DFT results

## Mo(CO)6 on CO/Mo(110) at a precoverage of 9.1 CO/nm², slab cell with a surface area of 1.75 nm²
rev-vdW-DF2 results
q_ads (Bader): -2.40 e
ΔΦ (after minus before adsorption): -0.28 eV
highest harmonic vibrational frequency of the adsorbate: 2064 cm-1

## BCl3 adsorbed on bare InP(110), coverage 0.68 per nm², intact
r²SCAN+rVV10 results
adsorbate net charge from Bader analysis: -0.44 e
vacuum level shift ΔE_vac due to adsorption: 0.38 eV

## HfCl4 on the fluorinated (111) surface of bixbyite In2O3 carrying 3.4 bridging F atoms per nm², non-dissociative adsorption, θ = 0.56 nm⁻²
r²SCAN+rVV10 results
remark: a bond of the surface opens
adsorbate net charge from Bader analysis: 0.03 e
vacuum level shift ΔE_vac due to adsorption: 0.64 eV

## H2O adsorbed on the clean RuAl(110) surface, non-dissociative adsorption, θ = 1.00 nm⁻²
r²SCAN+rVV10 results
adsorbate net charge from Bader analysis: 0.04 e
change in surface work function due to the adsorbate: -0.58 eV

## BCl3 adsorbed at the bare (100) face of cubic TaN, distorted, non-dissociative adsorption, θ = 0.65 nm⁻²
r²SCAN+rVV10 results
remark: distant slab atoms move, so it may depend on the cell's size; the thin slab distorts; the surface is metastable, as it has a lower form; a bond of the surface opens
adsorbate net charge from Bader analysis: 0.02 e
change in surface work function due to the adsorbate: 0.40 eV

## atomic Ni adsorbed on Al/Ni-terminated NiAl(110) precovered with 6.4 Al(CH3) per nm², slab cell with a surface area of 0.94 nm²
rev-vdW-DF2 results
q_ads (Bader): -2.53 e
ΔΦ (after minus before adsorption): 0.28 eV
highest harmonic vibrational frequency of the adsorbate: 217 cm-1

## SnCl4 adsorbate on a fluorinated m-HfO2(-111) slab, 18.3 F atoms/nm², non-dissociative adsorption, θ = 0.76 nm⁻²
r²SCAN+rVV10 results
remark: the surface is metastable, as it has a lower form
adsorbate net charge from Bader analysis: 0.05 e
vacuum level shift ΔE_vac due to adsorption: -0.07 eV

## SiH2CH3 adsorbed on Co(0001)
rev-vdW-DF2 results
q_ads (Bader): 0.16 e
ΔΦ_ads at an area of 0.85 nm² per adsorbate: -0.75 eV
highest harmonic vibrational frequency of the adsorbate: 3033 cm-1

## H2S adsorbed on the hydroxylated (0001) surface of α-Al2O3 carrying 5.1 terminal and 5.1 bridging OH per nm², non-dissociative adsorption, θ = 0.73 nm⁻²
r²SCAN+rVV10 results
adsorbate net charge from Bader analysis: 0.03 e
vacuum level shift ΔE_vac due to adsorption: -0.19 eV

## MoCp adsorbed on Si-terminated tetragonal MoSi2(112)
rev-vdW-DF2 results
q_ads (Bader): 0.25 e
ΔΦ_ads at an area of 1.24 nm² per adsorbate: -0.60 eV
highest harmonic vibrational frequency of the adsorbate: 3149 cm-1

## CH2C(C)CCHCHC(C)CCHO_ads on ruthenium (0001)
rev-vdW-DF2 results
q_ads (Bader): -1.98 e
ΔΦ_ads at an area of 1.59 nm² per adsorbate: -0.55 eV
highest harmonic vibrational frequency of the adsorbate: 3114 cm-1

## CH3F adsorbed on hydroxylated anatase TiO2(001), with 4.7 terminal OH per nm², coverage 0.78 per nm², intact
r²SCAN+rVV10 results
remark: the real surface's reconstruction is left out
adsorbate net charge from Bader analysis: 0.02 e
vacuum level shift ΔE_vac due to adsorption: -0.22 eV

## CF4 on Si(100)-(2×1) bearing an OH–H pair on every dimer in the same-side (non-alternating) arrangement along the row, non-dissociative adsorption, θ = 0.85 nm⁻²
r²SCAN+rVV10 results
adsorbate net charge from Bader analysis: -0.03 e
vacuum level shift ΔE_vac due to adsorption: 0.00 eV

## CHCHCC/β-Mo2N(001) (mixed Mo/N termination)
rev-vdW-DF2 results
q_ads (Bader): -1.65 e
ΔΦ_ads at an area of 1.08 nm² per adsorbate: 0.05 eV
highest harmonic vibrational frequency of the adsorbate: 2987 cm-1

## AlH(CH3)2Cl on the γ-TiAl(110) surface terminated by Al
rev-vdW-DF2 results
remark: a bond is so stretched that an adsorbate may be little more than its pieces; some starts fell apart, so it may be short-lived
q_ads (Bader): -1.75 e
ΔΦ_ads at an area of 1.37 nm² per adsorbate: 0.00 eV
highest harmonic vibrational frequency of the adsorbate: 3018 cm-1

## tBuOH adsorbed on α-cristobalite SiO2(101) with 4.9 single silanols per nm², coverage 0.61 per nm², intact
r²SCAN+rVV10 results
adsorbate net charge from Bader analysis: 0.05 e
vacuum level shift ΔE_vac due to adsorption: -0.43 eV

## SiH2I2/hydroxylated m-ZrO2(-111), bridging OH density 4.5 nm⁻², non-dissociative adsorption, θ = 0.75 nm⁻²
r²SCAN+rVV10 results
remark: at best metastable, as a reacted form is lower in r2SCAN+rVV10; a bond of the surface opens
adsorbate net charge from Bader analysis: 0.18 e
vacuum level shift ΔE_vac due to adsorption: 1.29 eV

## tBuNH2 adsorbed on Ir(111), with a quarter layer of O in fcc hollows (2×2), non-dissociative adsorption, θ = 0.98 nm⁻²
r²SCAN+rVV10 results
adsorbate net charge from Bader analysis: 0.26 e
change in surface work function due to the adsorbate: -1.24 eV

## acetic acid adsorbed on hydroxylated β-Ga2O3(010), with 5.8 terminal OH and 5.8 bridging OH per nm², non-dissociative adsorption, θ = 0.73 nm⁻²
r²SCAN+rVV10 results
adsorbate net charge from Bader analysis: -0.01 e
vacuum level shift ΔE_vac due to adsorption: -0.12 eV

## W(OH)F4_ads on tungsten (110)
rev-vdW-DF2 results
q_ads (Bader): -1.29 e
ΔΦ_ads at an area of 1.14 nm² per adsorbate: 0.39 eV
highest harmonic vibrational frequency of the adsorbate: 3619 cm-1

## CH3CH* on Al/Co-terminated CoAl(110)
rev-vdW-DF2 results
q_ads (Bader): -0.64 e
ΔΦ_ads at an area of 0.91 nm² per adsorbate: -0.58 eV
highest harmonic vibrational frequency of the adsorbate: 3036 cm-1

## H2O on clean CoSi2(111) with a Si-Co-Si trilayer termination, non-dissociative adsorption, θ = 0.91 nm⁻²
r²SCAN+rVV10 results
adsorbate net charge from Bader analysis: -0.03 e
change in surface work function due to the adsorbate: -0.65 eV

## SiH2Cl2 on Ge(100)-(2×1) bearing an OH–H pair on every dimer in the same-side (non-alternating) arrangement along the row, non-dissociative adsorption, θ = 0.78 nm⁻²
r²SCAN+rVV10 results
remark: at best metastable, as a reacted form is lower in r2SCAN+rVV10
adsorbate net charge from Bader analysis: 0.00 e
vacuum level shift ΔE_vac due to adsorption: 0.59 eV

## HCOOH adsorbed on bare TiN(100), coverage 0.86 per nm², intact
r²SCAN+rVV10 results
remark: the program warned about an electronic state; at best metastable, as a reacted form is lower in r2SCAN+rVV10
adsorbate net charge from Bader analysis: -0.15 e
change in surface work function due to the adsorbate: -0.06 eV

## CHCHCHCHC adsorption on Ru/Si-terminated CsCl-type RuSi(110)
rev-vdW-DF2 results
remark: the surface itself rearranges
q_ads (Bader): -1.84 e
ΔΦ_ads at an area of 0.97 nm² per adsorbate: -0.49 eV
highest harmonic vibrational frequency of the adsorbate: 3067 cm-1

## Al(acac) adsorbed on Al-terminated θ-CuAl2(001) precovered with 10.9 O per nm², 1.46 nm² cell, acac: acetylacetonate
rev-vdW-DF2 results
remark: the surface itself rearranges; the layer rearranges into a lower form than its reference; may include a further rebuilding of the surface
q_ads (Bader): 1.49 e
ΔΦ (after minus before adsorption): -1.22 eV
highest harmonic vibrational frequency of the adsorbate: 3119 cm-1

## CH3CH(CH3)O_ads on copper (111)
rev-vdW-DF2 results
q_ads (Bader): -0.55 e
ΔΦ_ads at an area of 0.9 nm² per adsorbate: -0.67 eV
highest harmonic vibrational frequency of the adsorbate: 3011 cm-1

## CH3CHCHC–NiSi(010) adsorption system (nickel/silicon surface termination, Miller indices in the b < a < c setting)
rev-vdW-DF2 results
q_ads (Bader): -1.92 e
ΔΦ_ads at an area of 1.16 nm² per adsorbate: -0.39 eV
highest harmonic vibrational frequency of the adsorbate: 3006 cm-1

## Rh(cyclo[CCHCHCHCH]) adspecies on the (111) surface of rhodium
rev-vdW-DF2 results
q_ads (Bader): -0.17 e
ΔΦ_ads at an area of 1.01 nm² per adsorbate: -0.98 eV
highest harmonic vibrational frequency of the adsorbate: 3096 cm-1

## adsorbed CH3CC on the Si termination of C49-TiSi2(021) (indexed with a < c < b)
rev-vdW-DF2 results
q_ads (Bader): -1.83 e
ΔΦ_ads at an area of 1.36 nm² per adsorbate: -0.22 eV
highest harmonic vibrational frequency of the adsorbate: 2999 cm-1

## octafluorocyclobutane adsorbed on a free monolayer of MoS2, coverage 0.72 per nm², intact
r²SCAN+rVV10 results
adsorbate net charge from Bader analysis: -0.03 e
vacuum level shift ΔE_vac due to adsorption: -0.03 eV

## H2S adsorbed on bare NiO(100), coverage 0.73 per nm², intact
r²SCAN+rVV10 results
remark: no Hubbard U
adsorbate net charge from Bader analysis: 0.10 e
vacuum level shift ΔE_vac due to adsorption: -0.29 eV
absolute net spin population of the adsorbate from Hirshfeld analysis: 0.06 Bohr magnetons